Q: What does HSE06 give for NaAlCrF6 (Imma)?
A: The theoretical least direct gap is 3.93 eV.